First-principles data

triclinic CaSi2B2O8 (P-1, #2) | HSE06 hybrid DFT | calculated band gap Eg: 8.03 eV
tetragonal spinel Zn2GeO4 | HSE06 hybrid DFT | calculated band gap Eg: 3.71 eV [measured: Zn2GeO4 (R-3): band gap 4.68 eV]
LiNbF6 (R-3) | G0W0 with spin-orbit coupling | calculated band gap Eg: 9.75 eV
rhombohedral Sc2Hf10Ga4C7Br (R-3m, #166) | r2SCAN meta-GGA | calculated band gap Eg: 0.00 eV
hexagonal La3SbS6 (P6_3, #173) | HSE06 hybrid DFT | calculated band gap Eg: 2.62 eV
rhombohedral Sc2Hf2CN3 (R-3m, #166) | r2SCAN meta-GGA | calculated band gap Eg: 0.00 eV
orthorhombic KSi2As2 (Immm, #71) | HSE06 hybrid DFT | calculated band gap Eg: 1.32 eV
monoclinic Sc4Hf4SnC6 (scandium hafnium tin carbide) (P2/m, #10) | DFT (PBEsol) | calculated band gap Eg: 0.00 eV
Mg14Cd10Zn3Se26 (R3m) | HSE06 hybrid DFT | calculated band gap Eg: 2.14 eV
monoclinic Cu2MgBeAl2Te4Se2 (P2, #3) | HSE06 hybrid DFT | calculated band gap Eg: 2.01 eV
monoclinic Ag5MgBeAl5Te12 (C2, #5) | HSEsol | calculated band gap Eg: 2.23 eV
perovskite ScRhO3 | HSE06 hybrid DFT | calculated band gap Eg: 2.88 eV